r2SCAN+rVV10 gives a zero-bias MIM junction of FE Hf₀.₅Zr₀.₅O₂(001) (Pca2_1) with Ir(110) on both sides (8 cation planes thick, ordered alloy, fcc Ir strained to fit the film, abrupt single-domain model, polarization counted from cubic fluorite, polarized from bottom to top, with one O moved from the film's outermost layer into the electrode at the top interface, one per 79 Å², neutral cell, planes counted from the interface that the polarization points away from) (remark: not checked against measurements; an electrode reconstructed; the defect is spread over several sites) a defect-induced band shift relative to the Fermi level in cation plane 1 of -0.03 eV, a defect-induced band shift relative to the Fermi level in cation plane 2 of -0.03 eV, a defect-induced band shift relative to the Fermi level in cation plane 3 of -0.04 eV, a defect-induced band shift relative to the Fermi level in cation plane 4 of -0.05 eV, a defect-induced band shift relative to the Fermi level in cation plane 5 of -0.06 eV and a defect-induced band shift relative to the Fermi level in cation plane 6 of -0.07 eV. r2SCAN+rVV10 gives a shorted capacitor of polar (Pca21) Hf0.5Zr0.5O2 (001) between Ru(0001) electrodes (8 cation planes thick, ordered alloy, hcp Ru strained to fit the film, abrupt single-domain model, polarization counted from cubic fluorite, polarized from bottom to top, with one O vacancy in the outermost layer at the bottom interface, one per 79 Å², neutral cell, planes counted from the interface that the polarization points away from) (remark: not checked against measurements; the electrode is strained by up to 5.9%) a defect-induced band shift relative to the Fermi level in cation plane 1 of -0.12 eV, a defect-induced band shift relative to the Fermi level in cation plane 2 of -0.18 eV, a defect-induced band shift relative to the Fermi level in cation plane 3 of -0.16 eV, a defect-induced band shift relative to the Fermi level in cation plane 4 of -0.12 eV, a defect-induced band shift relative to the Fermi level in cation plane 5 of -0.08 eV and a defect-induced band shift relative to the Fermi level in cation plane 6 of -0.05 eV. r2SCAN+rVV10 predicts that a shorted capacitor of polar (Pca21) Hf0.5Zr0.5O2 (001) between Ti-ended TiN(111) electrodes (8 cation planes thick, ordered alloy, rock-salt TiN strained to fit the film, abrupt single-domain model, polarization counted from cubic fluorite, polarized from bottom to top, with one O vacancy between cation planes 7 and 8 from the bottom, on a site that is fourfold in the bulk, one per 79 Å², neutral cell, planes counted from the interface that the polarization points away from) (remark: not checked against measurements; the film became distorted at an interface) has a defect-induced band shift relative to the Fermi level in cation plane 1 of 0.00 eV, a defect-induced band shift relative to the Fermi level in cation plane 2 of 0.01 eV, a defect-induced band shift relative to the Fermi level in cation plane 3 of 0.03 eV, a defect-induced band shift relative to the Fermi level in cation plane 4 of 0.06 eV, a defect-induced band shift relative to the Fermi level in cation plane 5 of 0.08 eV and a defect-induced band shift relative to the Fermi level in cation plane 6 of 0.11 eV. r2SCAN+rVV10 predicts that a shorted capacitor of polar (Pca21) Hf0.5Zr0.5O2 (001) between Mo(110) electrodes (8 cation planes thick, ordered alloy, bcc Mo strained to fit the film, abrupt single-domain model, polarization counted from cubic fluorite, polarized from bottom to top, with one O vacancy in the outermost layer at the bottom interface, one per 79 Å², neutral cell, planes counted from the interface that the polarization points away from) (remark: not checked against measurements) has a defect-induced band shift relative to the Fermi level in cation plane 1 of 0.04 eV, a defect-induced band shift relative to the Fermi level in cation plane 2 of -0.05 eV, a defect-induced band shift relative to the Fermi level in cation plane 3 of -0.05 eV, a defect-induced band shift relative to the Fermi level in cation plane 4 of -0.04 eV, a defect-induced band shift relative to the Fermi level in cation plane 5 of -0.02 eV and a defect-induced band shift relative to the Fermi level in cation plane 6 of -0.01 eV. r2SCAN+rVV10 predicts that a shorted parallel-plate capacitor made of (0001)-oriented WZ Al₀.₆₇Sc₀.₃₃N and (111)-oriented, silicon-terminated CoSi₂ electrodes (8 cation planes thick, ordered alloy with zigzag chains of the rarer cation, fluorite-type CoSi2 strained to fit the film, abrupt single-domain model, polarized from bottom to top, with one N moved from the film's outermost layer into the electrode at the bottom interface, one per 83 Å², neutral cell, planes counted from the interface that the polarization points away from) (remark: not checked against measurements; an electrode reconstructed) has a defect-induced band shift relative to the Fermi level in cation plane 1 of -0.12 eV, a defect-induced band shift relative to the Fermi level in cation plane 2 of -0.08 eV, a defect-induced band shift relative to the Fermi level in cation plane 3 of -0.07 eV, a defect-induced band shift relative to the Fermi level in cation plane 4 of -0.06 eV, a defect-induced band shift relative to the Fermi level in cation plane 5 of -0.04 eV and a defect-induced band shift relative to the Fermi level in cation plane 6 of -0.03 eV. r2SCAN+rVV10 predicts that a shorted capacitor of polar (Pca21) Hf0.5Zr0.5O2 (111) between Rh(111) electrodes (6 cation planes thick, ordered alloy, fcc Rh strained to fit the film, abrupt single-domain model, polarization counted from cubic fluorite, polarized from bottom to top, with one O vacancy just above cation plane 5 from the bottom (by its place in the cubic fluorite), on a site that is fourfold in the bulk, one per 45 Å², neutral cell, planes counted from the interface that the polarization points away from) (remark: not checked against measurements) has a defect-induced band shift relative to the Fermi level in cation plane 1 of -0.14 eV, a defect-induced band shift relative to the Fermi level in cation plane 2 of -0.29 eV, a defect-induced band shift relative to the Fermi level in cation plane 3 of -0.49 eV, a defect-induced band shift relative to the Fermi level in cation plane 4 of -0.72 eV, a defect-induced band shift relative to the Fermi level in cation plane 5 of -0.53 eV and a defect-induced band shift relative to the Fermi level in cation plane 6 of -0.19 eV. r2SCAN+rVV10 predicts that a wurtzite-phase AlN(0001) layer between two aluminum (111) contacts held at the same potential (8 cation planes thick, fcc Al strained to fit the film, abrupt single-domain model, polarized from bottom to top, with one N moved from the film's outermost layer into the electrode at the bottom interface, one per 58 Å², neutral cell, planes counted from the interface that the polarization points away from) (remark: not checked against measurements; an electrode reconstructed) has a defect-induced band shift relative to the Fermi level in cation plane 1 of -0.44 eV, a defect-induced band shift relative to the Fermi level in cation plane 2 of -0.21 eV, a defect-induced band shift relative to the Fermi level in cation plane 3 of -0.17 eV, a defect-induced band shift relative to the Fermi level in cation plane 4 of -0.13 eV, a defect-induced band shift relative to the Fermi level in cation plane 5 of -0.10 eV and a defect-induced band shift relative to the Fermi level in cation plane 6 of -0.07 eV.